DFT results

Compound, Space group, Case, Functional, Remark, Result
tetragonal Rh3YP, "I4mm, #107", "Co replacing Rh (CoRh) (12-fold site), 1-in-15 replacement", DFT-r2SCAN, -, ΔE_sub 1.04 eV
monoclinic CoZrSi, "P21/m, #11", "Al replacing Si (AlSi) (next to 3 Co and 6 Zr), 1-in-12 replacement", DFT-r2SCAN, "doubtful: the average over energy may be far from the value at the Fermi level itself, and can even change the other way", electronic density of states near the Fermi level (within about 0.4 eV) 0.643 states/eV per atom
hexagonal RuNbGe(11-20) surface, "P-6m2, #187", thickness t = 6.4 Å, DFT-PBEsol, -, surface energy per unit area 2.49 J/m2
cubic FeRuBa2O6, "Fm-3m, #225", "N replacing O (NO), 1-in-24 replacement", DFT-r2SCAN, not the ground state; doubtful, ΔE_sub 3.68 eV
rhombohedral CrAg2Br6, "R-3, #148", "freestanding sheet, N = 2 layers", PBEsol+DMFT, -, largest persistent d-electron local moment in the paramagnet 3.220 Bohr magnetons; largest unscreened (instantaneous) d-shell local moment 3.415 Bohr magnetons
orthorhombic Co3Mo, "Pmmn, #59", -, WC, -, electronic density of states near the Fermi level (within about 0.2 eV) 0.883 states/eV per atom; degree of spin polarisation around EF -6.13 %; max. atomic spin moment ms 0.788 Bohr magnetons
tetragonal CuAgCo2(100) surface, "I4/mmm, #139", thickness t = 8.9 Å, DFT-HSE06, "doubtful: the cells may be in different spin or electronic states, so their differences needn't come from the stated change", net magnetization 0.97 μB per atom
Al4Nb3C6, R-3m, -, optB88-vdW, -, electronic density of states near the Fermi level (within about 0.4 eV) 0.255 states/eV per atom